Calculated properties

| formula | symmetry | case | theory | remark | result |
|---|---|---|---|---|---|
| fluorinated monoclinic HfO2(-111) surface (18.3 F/nm²) | - | C atom (bonded to H, 2 C and Zr; one of 5 alike) of intact adsorbed ZrCp(NMe2)3, surface coverage 0.76 nm⁻² | PBEsol ΔSCF on r2SCAN+rVV10 geometries | not checked against measurements; the surface is metastable, as it has a lower form; partly dissociated, with a bond stretched by over 18%; a bond of the surface opens | core-level C 1s binding-energy shift (relative to C bonded to H, 2 C and Zr in gaseous ZrCp(NMe2)3) 1.21 eV |
| bare (0001)-oriented cobalt surface | - | C atom (in C2H6Al; bonded to 3 H and Al; C-Al 2.02 Å) of the adsorbed product of the step AlHMe2 → AlMe2* + H*, surface coverage 1.19 nm⁻² | RPBE ΔSCF on r2SCAN+rVV10 geometries | not checked against measurements; the product may have lower forms | core-level C 1s binding-energy shift (relative to C bonded to 3 H and Al in gaseous AlHMe2, after adding the adsorbate-free surface's work function) -1.74 eV |
| α-cristobalite SiO2(101) slab with single (Q3) silanols at a coverage of 4.9 nm⁻² | - | C atom (in C3H9O4Si; bonded to 3 H and O; one of 2 alike) of the adsorbed product of the step O-SiMe2(OMe)* + O3 → O-SiMe(OMe)(OOOMe)* (earlier: SiMe2(OMe)2 binds at O-H and loses OMe as MeOH), surface coverage 0.61 nm⁻² | HSE06 ΔSCF on r2SCAN+rVV10 geometries | not checked against measurements; the product may have lower forms | core-level C 1s binding-energy shift (relative to C bonded to 3 H and O in gaseous SiMe2(OMe)2) 0.09 eV |
| 4H-SiC | P6_3mc, no. 186 | F_C-Ga_Si complex, 4H polytype, charge 0, on the Si site with 4 C at 1.89 to 1.90 Å and the C site with 4 Si at 1.89 Å, atom: C with 3 Si at 1.85 to 1.87 Å and 1 Ga at 1.95 Å, 2.0 Å from the defect | HSE06 ΔSCF on r2SCAN geometries | such values missed their lab check | core-level C 1s binding-energy shift (relative to the same site in the perfect crystal) -0.21 eV; core-level C 1s binding-energy shift (relative to the mean over C's sites in the perfect crystal) -0.23 eV |
| hydroxylated (111) surface of bixbyite-type In2O3 with a bridging OH coverage of 3.4 nm⁻² | - | C atom (in C2H5O; bonded to 3 H and C) of the adsorbed product of the step OH* + EtOH → OEt* + H2O, surface coverage 0.56 nm⁻² | HSE06 ΔSCF on r2SCAN+rVV10 geometries | not checked against measurements; the product may have lower forms | core-level C 1s binding-energy shift (relative to C bonded to 3 H and C in gaseous EtOH) -1.51 eV |
| bare (111)-oriented copper surface | - | C atom (in C8H13Pt; bonded to H, 2 C and Pt; one of 4 alike) of the adsorbed product of the step Pt(MeCp)Me3 → Pt(MeCp)Me2* + Me*, surface coverage 1.14 nm⁻² | RPBE ΔSCF on r2SCAN+rVV10 geometries | not checked against measurements; the product may have lower forms; the hole is probably overscreened in this small cell; a charge-transfer final state, so the main line may lie higher | core-level C 1s binding-energy shift (relative to C bonded to H, 2 C and Pt in gaseous Pt(MeCp)Me3, C-C 1.43 Å, C-Pt 2.33 Å, after adding the adsorbate-free surface's work function) -0.80 eV |
| hydroxylated anatase TiO2(001) at a terminal OH coverage of 4.7 nm⁻² | - | C atom (bonded to 3 H and In; one of 3 alike) of intact adsorbed InMe3, surface coverage 0.78 nm⁻² | HSE06 ΔSCF on r2SCAN+rVV10 geometries | not checked against measurements; the real surface's full reconstruction is left out | core-level C 1s binding-energy shift (relative to C bonded to 3 H and In in gaseous InMe3) -0.84 eV |
| N-incorporated SiO2 on the polar surfaces of 4H-SiC | - | C atom (bonded to 1 H at 1.09 Å and 3 Si at 1.84 to 1.95 Å; bonded to the added H; 0.8 Å into the 4H-SiC from the interface at the C face (000-1) of 4H-SiC) at interstitial H (charge -1; 0.2 Å into the amorphous SiO2 from the interface at the C face (000-1) of 4H-SiC) in a stack | HSE06 ΔSCF | atoms' shifts narrowly missed their lab check; one small model of the interface; atoms move off their sites | core-level C 1s binding-energy shift (relative to the mean line inside the 4H-SiC without the defect) -0.20 eV |